DFT results

| Crystal | Symmetry | System | Theory | Result |
|---|---|---|---|---|
| FeKMnS3 | #20 | - | r2SCAN meta-GGA | largest site-resolved magnetic moment 4.22 μ_B; saturation magnetization 0.73 T |
| C38-type manganese aluminum germanide | - | double counting: fixed, kelvin: 600 | PBEsol+DMFT at 600 K with a fixed double counting | relative DMFT spectral weight of the magnetic ions at the poorer gap edge (taken as 0 for no gap or a gap set by a wide band) 0.0 %; mean persistent Mn moment (DMFT) 2.1 μ_B |
| Ba2Br5Rb | #14 | - | HSEsol | mean atomic volume 35.6 Å³ per atom |
| KHg(CN)3 | P21 | - | r2SCAN+rVV10 | net magnetization 0.00 μ_B/atom |